Calculated properties

cubic PbZn3Se4 in No. 221 by optB88-vdW (remark: doubtful: it includes the strain energy of another functional's geometry) => energy of mixing from PbSe and ZnSe in the Fm-3m structure 111.1 meV/atom
tetragonal PbZnSe2 in No. 123 by optB88-vdW (remark: doubtful: it includes the strain energy of another functional's geometry) => energy of mixing from PbSe and ZnSe in the Fm-3m structure 144.3 meV/atom